CH₃CH(CH₂)OH on Ru(0001); rev-vdW-DF2; q_Bader(ads): -0.24 e; Δφ on adsorption at 1.02 nm² per adsorbate: -1.05 eV; ω_max of the adsorbate (harmonic): 3577 cm^-1
bromine adatom on bromine-precovered molybdenum (110) (5.3 × 10¹⁴ preadsorbed atoms/cm²), simulation cell of 1.12 nm² in the surface plane; rev-vdW-DF2 (remark: the layer rearranges into a higher form than its reference, and a lower one may exist); q_Bader(ads): -0.48 e; Δφ on adsorption: -0.05 eV; ω_max of the adsorbate (harmonic): 160 cm^-1